DFT-LDA run on SnPt2Se6 (P-3m1, trigonal), indium atom occupying a platinum lattice site, doped with 25% indium (remark: doubtful: it relaxed to a cell whose proportions differ from the given one's by over 8%) finished: electronic DOS in a window of about ±0.4 eV centered on the Fermi energy = 0.311 states/eV per atom
GGA-PBEsol run on ordered Si0.5Ge0.25Sn0.25 (P3m1, trigonal), bismuth atom occupying a tin lattice site (site 2 of 2), sublattice concentration 1/8 finished: electronic DOS in a window of about ±0.4 eV centered on the Fermi energy = 0.138 states/eV per atom